Simulation summary

Within PBE0-D3(BJ)//ωB97X-D3(BJ), the gas-phase dissociative ionization e⁻ + Hf(NMe2)(OH)3 → Hf(NMe2)(OH)2 + OH⁺ + 2 e⁻ (remark: not checked against measurements) is found to have a thermochemical threshold energy at 0 K of 18.40 eV.
Within ωB97M-V//ωB97X-D3(BJ), the gas-phase dissociative electron attachment e⁻ + GaMe2(OSiH3) → GaMe(OSiH3) + CH3⁻ (remark: not checked against measurements) is found to have a thermochemical threshold energy at 0 K of 3.14 eV.